Computed values

Calculations on the reaction MoCp(CO)2(NO)* → Mo(cyclo[CCHCHCHCH])(CO)2(NO)* + H* on Mo(110) precovered with 1.1 (Cp) per nm² (slab cell with a surface area of 1.75 nm²) with r2SCAN+rVV10//rev-vdW-DF2 (remark: the same calculation in rev-vdW-DF2 missed its lab check on clean surfaces' barriers; it may split as it lands; the barrier may be too high, as the path starts above the reactants' lowest state) yield an Ea from the adsorbed reactant of 2.25 eV.
Calculations on fcc-Rh(001)/O/fcc-Rh(001) with an interfacial O areal density of 6.9 nm⁻² (bottom-up layer sequence, 0° between close-packed rows) with RPBE (remark: the same calculation in r2SCAN missed its lab check; an idealized interface; the parted faces rebuild; a lower structure may exist) yield an interface-stack work of separation, weakest plane of 2.13 J/m2.
With LAK on r2SCAN geometries, we obtain for ZnO (P63mc) at a doping level of 2.6×10²¹ cm⁻³ (6.25% substitution of Zn by Si) (neutral dopants on a regular lattice, r2SCAN cell of the dopant-free crystal, SOC off) (remark: the same calculation in HSE06 missed its lab check) an electron optical effective mass of 0.728 mₑ and an ωp (unscreened) of 3.17 eV.
With PW6B95-D3(BJ) on a saddle from the learned potential OrbMol-v2, we obtain for the vapor-phase conversion of HfF₄ and Al(C₂H₅)₃ into Hf(C₂H₅)F₃ and Al(C₂H₅)₂F by exchange of ligands (remark: not checked against measurements; DFT didn't confirm this saddle) a transition-state energy without ZPE or thermal corrections vs. the free reactants (singlet route, step 1 of 2) of -100.9 kJ/mol.